Relaxed structures from a DFT study of the aqueous cleavage of the Si-N bond of SiF3-N(SiH3)2 (a cluster model of silicon nitride) by H3PO4; 3 further explicit waters

They can include metastable forms and fragments. Learned potentials proposed many of the starting structures.

An intermediate (3 F, 15 H, 1 N, 7 O, 1 P and 3 Si atoms, singlet), relaxed in B3LYP-D4 in a continuum of water:
30
pbc="F F F"
F 1.06 -1.266 1.17
Si 1.741 -0.276 0.047
F 2.106 -0.991 -1.377
F 3.27 -0.677 0.639
N 1.952 1.412 0.345
Si 0.623 2.542 0.163
Si 3.532 1.974 0.87
O -2.202 0.321 -1.555
P -0.819 -0.319 -1.775
O -0.24 0.246 -3.12
O 0.062 0.022 -0.579
O -0.889 -1.825 -2.067
O -3.119 0.305 0.76
O -1.611 -1.695 1.791
O -1.906 -3.316 -0.357
H -0.546 2.184 0.997
H 0.189 2.702 -1.247
H 1.109 3.865 0.626
H 4.605 1.581 -0.073
H 3.488 3.456 0.897
H 3.883 1.512 2.235
H -2.608 0.319 -0.572
H -0.085 1.208 -3.141
H -1.836 -2.822 0.502
H -1.313 -2.471 -1.333
H -2.617 -0.415 1.224
H -1.734 -1.999 2.703
H -0.663 -1.473 1.704
H -1.384 -4.126 -0.24
H -4.048 0.023 0.764

An intermediate (3 F, 15 H, 1 N, 7 O, 1 P and 3 Si atoms, singlet), relaxed in B3LYP-D4 in a continuum of water:
30
pbc="F F F"
F 0.744 -3.521 0.345
Si -0.361 -2.331 0.217
F -1.595 -3.441 0.097
F -0.963 -1.729 1.611
N 1.12 -1.063 0.378
Si 2.222 -1.366 1.786
Si 2.045 -0.804 -1.167
O -0.104 1.404 0.69
P -1.229 1.942 -0.123
O -1.532 1.032 -1.384
O -2.559 2.13 0.68
O -1.022 3.373 -0.716
O -3.121 0.105 2.2
O -0.752 -1.568 -1.206
O 1.028 3.507 -2.306
H 2.783 -0.055 2.175
H 1.444 -1.964 2.886
H 3.286 -2.276 1.319
H 1.375 0.249 -1.948
H 2.128 -2.091 -1.882
H 3.398 -0.356 -0.763
H -1.242 0.085 -1.312
H 0.777 3.675 -3.229
H -2.79 1.352 1.296
H -3.076 0.326 3.144
H -2.42 -0.558 2.062
H -0.233 3.45 -1.353
H -1.444 -1.997 -1.735
H 0.649 -0.137 0.557
H 1.442 2.627 -2.318

An intermediate (3 F, 15 H, 1 N, 7 O, 1 P and 3 Si atoms, singlet), relaxed in B3LYP-D4 in a continuum of water:
30
pbc="F F F"
F 2.436 0.824 1.342
Si 0.857 0.33 0.968
F -0.746 -0.11 0.459
F 0.468 1.895 0.612
N 0.562 -0.293 2.557
Si -0.844 -1.294 2.854
Si 1.702 0.055 3.838
O -1.258 -1.254 -3.166
P -1.468 0.219 -3.039
O -2.054 0.661 -1.65
O -0.169 1.019 -3.319
O -2.509 0.777 -4.085
O 0.194 -2.456 -1.51
O 1.42 -0.613 -0.311
O 0.26 3.083 -1.906
H -0.945 -2.408 1.881
H -2.117 -0.532 2.852
H -0.685 -1.896 4.202
H 1.97 1.508 3.963
H 2.991 -0.662 3.68
H 1.092 -0.396 5.114
H -1.554 0.35 -0.847
H 0.385 2.757 -0.992
H 0.001 1.879 -2.768
H -0.432 -1.984 -2.203
H -0.368 -2.929 -0.869
H -3.365 0.313 -4.116
H 2.384 -0.662 -0.406
H 0.701 -1.705 -0.994
H 1.091 3.526 -2.14

An intermediate (3 F, 15 H, 1 N, 7 O, 1 P and 3 Si atoms, singlet), relaxed in B3LYP-D4 in a continuum of water:
30
pbc="F F F"
F 1.627 -0.619 0.459
Si 0.35 0.356 0.983
F -1.01 1.293 1.331
F -0.515 -1.008 1.356
N 1.324 1.155 2.165
Si 0.627 2.451 3.12
Si 2.988 0.649 2.392
O -0.538 -2.529 -2.035
P -2.052 -2.188 -1.828
O -2.319 -2.229 -0.273
O -2.513 -0.96 -2.517
O -2.872 -3.424 -2.362
O 1.128 -0.579 -2.634
O 0.164 0.863 -0.661
O -1.967 1.519 -1.697
H 0.177 3.589 2.284
H 1.687 2.954 4.028
H -0.503 1.991 3.964
H 3.824 0.887 1.191
H 3.095 -0.777 2.784
H 3.553 1.459 3.498
H -1.655 -1.787 0.304
H -2.638 1.826 -1.066
H -2.269 0.621 -2.007
H 0.079 -1.779 -2.303
H 1.003 -0.177 -3.51
H -2.697 -4.278 -1.926
H 0.641 0.36 -1.389
H 2.06 -0.856 -2.599
H -0.778 1.218 -1.053
